Simulation summary

We ran r2SCAN meta-GGA on AcCsO3Zn [P2_1/m] and found that its electrons per atom (filled shells, Ac 5f) is 0.5, its band centre from the valence band top (filled shells, Ac 5f) is -1.21 eV, its electrons per atom (filled shells, O 2p) is 5.0 and its band centre from the valence band top (filled shells, O 2p) is -1.28 eV.

When FePt5Ga2 [Cmmm] is calculated with r2SCAN meta-GGA, the electrons per atom (filled shells, Ga 4p) is 2.2 and the band centre from the Fermi level (filled shells, Ga 4p) is -4.97 eV.